ordered Hf0.5Zr0.5N [P-6m2]
functional: DFT-LDA
remark: doubtful: it includes the strain energy of another functional's geometry
E_form: -2.35 eV per atom